Crystal & Space group & Case & Method & Remark & Result \\
\hline
WPd$_{12}$ & Im$\bar{3}$ & - & HSEsol & - & theoretical band gap E$_{g}$ 0.00 eV \\
Mo$_{2}$SSe$_{2}$Te & - & neutral selenium monovacancy (V$_\text{Se}$) (site 1 of 2) in a sheet, supercell size: 36 atoms & mBEEF & doubtful & IP 4.98 eV \\